Within DFT (LDA), Nb8Cu3Ag [I4mm, tetragonal] (remark: doubtful: it includes the strain energy of another functional's geometry) is found to have a mixing energy relative to Nb2Cu and Nb2Ag in the P4/nmm structure of 12.39 meV atom⁻¹.